Calculated properties

Compound & Space group & Functional & Calculated whole band gap of the insulating spin [eV] \\
\hline
Mn$_2$H$_2$I$_7$ & P1 & r2SCAN+U+rVV10 & 2.86 \\